crystal; space group; case; measured; method; remark; result
MgCaGe2P4; I-4; -; -; GGA-PBEsol; -; mean electron effective mass 0.18 m_e
BaZn2AgGa; I4mm; -; -; r2SCAN meta-GGA; -; volume 23 Å³/atom
wurtzite-derived Mg2PN3; -; +1% [001] uniaxial strain; -; GGA-PBEsol; -; "lowest optical phonon at the zone centre (negative if imaginary) 226.1 cm⁻¹; mean electronic relative permittivity 4.301; long-wavelength refractive index (mean over directions) 2.074"
TaNi2Sn; Fm-3m; -; -; HSE06 hybrid DFT; -; "density of states within about 0.2 eV of the Fermi level 0.319 states/eV per atom; mean Fermi velocity 6.666 10⁵ m/s; shear modulus (Hill average) 64.30 GPa; Young's modulus (Hill average) 174.2 GPa; elastic constant C11 243.2 GPa; elastic constant C12 178.9 GPa"
SrNi2Ga3; P6/mmm; -; -; HSE06 hybrid DFT; doubtful: it includes the strain energy of another functional's geometry; formation energy -0.4 eV/atom
Zr2RuRh; Fm-3m; -; -; PET-OMAD-S (machine-learned potential); -; "longitudinal speed of sound in a polycrystal 5.004 km/s; transverse speed of sound in a polycrystal 2.195 km/s; elastic Debye temperature 286.7 K"
LuTi2Ga4; I4/mmm; -; -; r²SCAN+D3(BJ)-ATM; -; density of states within about 0.2 eV of the Fermi level 0.692 states/eV per atom
LaCuSi; I-4m2; -; -; r²SCAN+D4; doubtful: it includes the strain energy of another functional's geometry; formation energy -0.6 eV/atom
zinc blende CdSe; F-43m; +3% [111] uniaxial strain, lateral dimensions fixed; unstrained CdSe (zincblende, F-43m): band gap 1.7 eV (300 K); MN15; -; calculated smallest direct gap 2.329 eV
TiTa3Si2; Fmm2; -; -; r2SCAN meta-GGA; -; formation energy -0.7 eV/atom
Fe8Co2GaSn; I4/mmm; -; -; DFT-LDA; -; net magnetic moment 1.7 μB/atom
Ni2In2SnSb; P-4m2; -; -; r2SCAN meta-GGA; -; "density of states within about 0.2 eV of the Fermi level 0.410 states/eV per atom; Drude plasma energy (mean over directions) 4.860 eV; Drude plasma energy (in the basal plane) 5.192 eV; Drude plasma energy (along c) 4.116 eV; resistivity times mean free path, ρλ (mean over directions) 14.87 10⁻¹⁶ Ω m²; resistivity times mean free path, ρλ (in the basal plane) 13.40 10⁻¹⁶ Ω m²"